PBEsol gives BaO₄I₂ [Ccce, #68] (remark: doubtful) a mean clamped-ion dielectric constant of 4.824 and an orientationally averaged refractive index in the long-wavelength limit of 2.196. PBEsol gives In₂Al₅Sb₇ [R3m, #160] an electron band mass of 0.08 m_e. r2SCAN gives Ga₃AlPAs₃ [R3m, #160] a theoretical E_g of 1.47 eV. rMS-RPBEl predicts that ZrRuFeSn [F4̄3m, #216] (+2.4% uniaxial strain along [110]) has an E_strain of 7.685 meV per atom and a uniaxial tensile stress (negative in compression) of 6.551 GPa. r2SCAN gives Ag₂CdGeS₄ [I4̄, #82] a density ρ of 4.762 g/cm³, a mean nearest-neighbour distance of 2.354 Å, a lattice parameter a of 5.796 Å, a lattice constant c of 10.98 Å and an average nearest-neighbor distance at the 4-coordinate Cd site of 2.539 Å. Experiment gives Ag2CdGeS4 (orthorhombic) a density of 4.8334 g/cm³ (calculated from X-ray cell). PET-OMAD-S (machine-learned potential) gives Cu2AlTlSe4 [I-4] a lowest zone-centre optic mode frequency (negative when imaginary) of 53.77 cm-1, a κ_l,avg (300 K) of 3.369 W/m-K, a lattice thermal conductivity perpendicular to the c axis at room temperature of 3.535 W/m-K, a lattice thermal conductivity κ_L along c at room temperature of 3.039 W/m-K and a directionally averaged lattice thermal conductivity at room temperature without isotope scattering of 3.388 W/m-K. DD-r2SCANH gives MgZnS₂ [I4̄2d, #122] (at 1 GPa) a theoretical lowest direct band-gap energy E_dir of 4.867 eV. WC predicts that Mg2CoSn [P63/mmc] (+2% uniaxial strain along [11-20]) has a mean density of states in a window of roughly ±0.2 eV centred on E_F of 0.592 states/eV per atom. LDA+SOC predicts that W₄Cu₃ [P6/mmm, #191] has a theoretical E_g of 0.00 eV. PBEsol gives MgHgTe₂ [P3m1, #156] an elastic stiffness constant C33 of 62.99 GPa, an elastic stiffness constant C44 of 10.24 GPa, a ν_VRH of 0.357, a polycrystalline longitudinal sound velocity of 3.068 km/s, an isotropic aggregate V_S of 1.447 km/s and a θ_D from elastic constants of 149.6 K. r2SCAN gives Cd₂HgZn₃S₆ [P3m1, #156] (-2% biaxial strain in the (10-10) plane) an E_strain of 5.942 meV per atom and a direction-averaged in-plane stress σ_ip (positive for tension) of -2.123 GPa. r2SCAN predicts that Ga₄Al₃P₇ [R3m, #160] has an electron band mass of 0.38 m_e. MACE-MPA-0 (machine-learned potential) predicts that Pd₇Co [Fm3̄m, #225] has a polycrystalline longitudinal sound velocity of 4.562 km/s, an isotropic aggregate V_S of 2.305 km/s and a θ_D from elastic constants of 311.6 K. LDA gives titanium monosilicide [Cmcm, #63] a mean density of states in a window of roughly ±0.2 eV centred on E_F of 0.367 states/eV per atom and a Fermi-surface average of v_F of 3.418 10⁵ m/s. HSE06 gives Mg₂LuNbO₆ [R3, #146] a theoretical lowest direct band-gap energy E_dir of 5.470 eV. SCAN+rVV10 gives In4SbN3 [Pm-3m] a mean density of states in a window of roughly ±0.2 eV centred on E_F of 0.413 states/eV per atom. LDA predicts that MgPd₅ [Cmmm, #65] has a formation energy per atom of -0.34 eV/atom. LDA predicts that RuCuBi₂O₆ [R3, #146] (at 2 GPa) (remark: not the ground state) has a mean density of states in a window of roughly ±0.2 eV centred on E_F of 0.722 states/eV per atom and a largest local magnetic moment (spin contribution) of 0.001 μ_B. LDA gives Hf3Au6Zn2Ga [Immm] (on the lattice of Hf3Rh6Zn2Ga) a mean density of states in a window of roughly ±0.4 eV centred on E_F of 0.276 states/eV per atom. r2SCAN+D3(BJ) gives alpha-SnO [P4/nmm] (-3% uniaxial strain along [110], other dimensions held) a mean nearest-neighbour distance of 2.202 Å, a minimum first-shell distance around O of 2.202 Å and a maximum first-shell O–neighbour separation r_max of 2.202 Å. PBEsol gives LaPdIn2Si [Imm2] a K_0 of 88 GPa. PET-OMAD-S (machine-learned potential) gives Cs₄AuBr₃ [Cmmm, #65] a Voigt–Reuss–Hill shear modulus of 5.61 GPa, an E_VRH of 14.50 GPa, a ν_VRH of 0.293, a polycrystalline longitudinal sound velocity of 2.095 km/s, an isotropic aggregate V_S of 1.134 km/s and a θ_D from elastic constants of 105.1 K. GLLB-SC gives GaAl2As3 [I-4m2] (-2% uniaxial strain along [001]) a theoretical lowest direct band-gap energy E_dir of 2.035 eV. LDA predicts that MgSi₄ [I4/m, #87] has a volume of 15.4 Å³/atom. r2SCAN predicts that Cd₃SSeTe [P3m1, #156] has a volume of 29.6 Å³/atom. r2SCAN gives In5GaAl2O12 [P1] (+2% biaxial strain in the (100) plane) (remark: without LO-TO splitting) a highest Γ-point phonon frequency of 710 cm-1. HISS+SOC predicts that K₃OI [Pm3̄m, #221] has a theoretical E_g of 2.92 eV. PBEsol predicts that In₅SnSb₃Te [P1, #1] (-2.4% uniaxial strain along [010]) has an E_strain of 2.892 meV per atom and a uniaxial tensile stress (negative in compression) of -1.121 GPa. PET-OMat-S (machine-learned potential) gives ScLiSTe [R3̄m, #166] a lowest zone-centre optic mode frequency (negative when imaginary) of 59.42 cm-1. HSE06 gives Li₂AgAl₃Te₆ [P31m, #157] a formation energy per atom of -0.60 eV/atom. r2SCAN predicts that BaRhO₂ [Cmcm, #63] has a volume of 16.9 Å³/atom. BLYP+D3 gives LaHCl2 [R3m] a volume of 22.6 Å³/atom.